Simulation summary

With DFT-PBEsol, we obtain for the V2STe2 (11-20) surface [P-6m2] (film 3.8 angstroms in thickness) a total magnetic moment per atom of 0.80 μB per atom. With DFT-PBE, we obtain for the CdGePAs (11-20) surface [R3m] (film 4.1 angstroms in thickness) (remark: doubtful: it includes the strain energy of another functional's geometry) a specific surface energy of 0.31 J/m².